With WC, we obtain for TiSn [I4/mmm] an electronic density of states near the Fermi level (within about 0.2 eV) of 0.958 states/eV per atom and a mean Fermi speed of 3.234 10⁵ m/s. With DFT-PBEsol, we obtain for CaMgF4 [Cmcm] a formation enthalpy of -3.63 eV/atom. Calculations on LuBiO4 [P21/c] (+0.5% uniaxial strain along [001]) with hybrid DFT (HSE06) yield a longest Bi–neighbour distance in the first coordination sphere of 2.132 angstrom. Calculations on hexagonal ScAuAl [P-62c] (+0.8% equibiaxial strain in (10-10)) with DFT-PBEsol yield an electronic density of states near the Fermi level (within about 0.4 eV) of 0.470 states/eV per atom and a mean in-plane normal stress in the tension-positive convention of 1.433 GPa. With vdW-DF2, we obtain for tetragonal MgCd2Zn2O5 [I-4m2] (+0.8% equibiaxial strain in (001)) a calculated bandgap of 0.72 eV. With DFT-PBEsol, we obtain for tetragonal Ca2SbH [P4/nmm] a Debye temperature ΘD from the average sound velocity of 346.7 K. Calculations on orthorhombic Nb4Al [Fmmm] ([001] axis strained uniaxially by -1.5%) with PET-OMAD-S (machine-learned potential) yield an average volume per atom of 17.1 A^3/atom. Calculations on Sr2CaMgCl8 [Cmmm] with MACE-MPA-0 (machine-learned potential) yield a formation enthalpy of -2.40 eV/atom. With DFT (r2SCAN), we obtain for HfSnO4 [Pmn21] (+3% uniaxial strain along [001]) a longest O–neighbour distance in the first coordination sphere of 2.096 angstrom and a mean ε_trans of -1.117 %. Calculations on Cs2AuBi [Cmcm] (-3% biaxial strain in the (100) plane) with MACE-MPA-0 (machine-learned potential) yield an average volume per atom of 44.6 A^3/atom. With hybrid DFT (HSE06), we obtain for YbFCl [P4/nmm] a strong optical absorption onset E_onset at 10 μm⁻¹ of 8.509 eV, a reflectance (589 nm) of 7.160 %, an index of refraction n for 589 nm light of 1.731, an optical extinction coefficient at a wavelength of 589 nm of 0.000, an index of refraction n for 193 nm light of 1.928 and an optical extinction coefficient at a wavelength of 193 nm of 0.000. Calculations on rhombohedral Na2AgTlF6 [R3] (at 2.5 GPa) with DD-RSH-CAM yield a calculated smallest direct gap of 5.814 eV. With optB86b-vdW+SOC, we obtain for cubic FeCu2Ga [Fm-3m] (at 6 GPa) a magnetic moment per atom of 0.67 μB per atom. With DFT (r2SCAN), we obtain for tetragonal MgZnSiAl2 [I4mm] ([110] axis strained uniaxially by +1%) a reflectance (589 nm) of 54.95 %, an index of refraction n for 589 nm light of 5.453, an optical extinction coefficient at a wavelength of 589 nm of 2.603 and an optical extinction coefficient at a wavelength of 193 nm of 2.280. Calculations on Ga3Al4N3As4 [Imm2] (+2.25% shear strain between [010] and [001]) with DFT (r2SCAN) yield an electronic density of states near the Fermi level (within about 0.4 eV) of 0.100 states/eV per atom, a ΔE vs. the undeformed cell of 1.943 meV per atom and a shearing stress of 1.636 GPa. With WC, we obtain for orthorhombic TiMoNiGa5 [Pmm2] an electronic density of states near the Fermi level (within about 0.2 eV) of 0.642 states/eV per atom. Calculations on hexagonal Zr3Ni3Ge2Si [P-62m] with MACE-MPA-0 (machine-learned potential) yield a formation enthalpy of -0.77 eV/atom. With DFT (r2SCAN), we obtain for cubic Sr2VGeO6 [Fm-3m] (applied [001]–[110] shear of +2.25%) (remark: doubtful) a minimum first-shell distance around O of 1.874 angstrom and a longest O–neighbour distance in the first coordination sphere of 1.960 angstrom. Calculations on monoclinic NbW3S4Te4 [Pm] with SOGGA yield an electronic density of states near the Fermi level (within about 0.4 eV) of 0.308 states/eV per atom. Calculations on tetragonal HfRu5Si4 [P4/mmm] with DFT (r2SCAN) yield an average volume per atom of 13.2 A^3/atom. With PBEsol+U, we obtain for rhombohedral NiO [R-3m] ([1-100] axis strained uniaxially by -0.75%) (remark: doubtful) a CBM effective mass of 1.12 m₀. Calculations on Rh7Co [I4/mmm] with DFT-PBEsol yield an average volume per atom of 13.2 A^3/atom. Calculations on tetragonal Nd2MnReSn2 [P-4m2] (at 4.5 GPa) with MVS (remark: doubtful) yield a magnetic moment per atom of 0.56 μB per atom. With LDA+U, we obtain for orthorhombic VSe [Cmcm] ([010] axis strained uniaxially by +3%) a magnetic moment per atom of 0.00 μB per atom. With PBEsol+DMFT, we obtain for Ni2Ir2GeSi [P4/mmm] a calculated bandgap of 0.00 eV. Calculations on triclinic MgBi4O8 [P-1] with MACE-MPA-0 (machine-learned potential) yield a bulk modulus B0 of 77 GPa. Calculations on Pb4SSe3 [R-3m] (on the lattice of Ba4SSe3) with DFT-PBEsol yield a calculated smallest direct gap of 0.719 eV. With DFT (r2SCAN), we obtain for trigonal Au3Cu2 [P-3m1] ([11-20] axis strained uniaxially by +3.6%) a mean ε_trans of -1.578 %. With DFT-PBEsol, we obtain for monoclinic CdZnGeO4 [P2/m] a directionally averaged hole effective mass (harmonic mean) of 1.545 m₀ and a median photon energy hν for optical transitions of 8.023 eV. With hybrid DFT (HSE06), we obtain for cubic Sr2CdSeO6 [Fm-3m] a calculated smallest direct gap of 2.268 eV, a Hill shear modulus of 61.32 GPa, a Young's modulus (Voigt–Reuss–Hill average) of 160.3 GPa, a C11 of 251.4 GPa, a C12 of 82.08 GPa and a C44 of 49.31 GPa. With DFT (r2SCAN), we obtain for orthorhombic HfTiPt3Ni3 [Fmmm] (at 6 GPa) an average volume per atom of 13.5 A^3/atom. With HSE12s, we obtain for cubic LiVPtZn [F-43m] (lattice fixed to that of LiNbPtZn) a calculated bandgap of 0.62 eV.